Q: What does vdW-DF2 give for PF$_{5}$ in P6$_{3}$/mmc, hexagonal (remark: doubtful: the differences between the cells may be largely numerical noise or rounding)?
A: The lowest optical phonon at the zone centre (negative if imaginary) is 72.95 cm⁻¹.

Task: estimate the SOGGA result for the Cu-Ag compound CuAg in P6/mmm, hexagonal.
Answer: lowest optical phonon at the zone centre (negative if imaginary) -69.23 cm⁻¹

Q: What does DFT-r2SCAN give for the Sr-Y-Zn compound SrYZn$_{4}$ in Immm, orthorhombic?
A: The lowest optical phonon at the zone centre (negative if imaginary) is -35.81 cm⁻¹.

Task: estimate the DFT-PBEsol result for CsZn4BiAs2 (cesium zinc bismuth arsenide) in P4/mmm (ε_[001] = +2%, uniaxial).
Answer: lowest optical phonon at the zone centre (negative if imaginary) -33.06 cm⁻¹

Task: estimate the DFT-r2SCAN result for rhombohedral double perovskite Ba$_{2}$BiSbO$_{6}$ (+1% biaxial strain in the (0001) plane).
Answer: lowest optical phonon at the zone centre (negative if imaginary) 52.91 cm⁻¹, mean electronic relative permittivity 4.927, long-wavelength refractive index (mean over directions) 2.220 and birefringence (extraordinary less ordinary index) -0.049

Task: estimate the DFT-r2SCAN result for TaNbPt2Zn8 in C2/m.
Answer: lowest optical phonon at the zone centre (negative if imaginary) -62.49 cm⁻¹

Task: estimate the PET-MAD-S 1.6 (machine-learned potential) result for RaGa$_{2}$H$_{6}$ (radium gallium hydride) in R3m, rhombohedral.
Answer: lowest optical phonon at the zone centre (negative if imaginary) 54.91 cm⁻¹

Q: What does DFT-PBEsol give for orthorhombic Bi$_{2}$SiO$_{5}$ in Cmc2$_{1}$, orthorhombic (-1.5% biaxial strain in the (100) plane)?
A: The lowest optical phonon at the zone centre (negative if imaginary) is 61.00 cm⁻¹, the mean electronic relative permittivity is 5.055 and the long-wavelength refractive index (mean over directions) is 2.248.